First-principles data

Sn2PbSi3C4Ge2 in P1
functional: MS2
remark: doubtful: it includes the strain energy of another functional's geometry
excess enthalpy over a mechanical mixture of Cm Sn3Si3C4Ge2 and Cm Pb3Si3C4Ge2: 33.34 meV atom⁻¹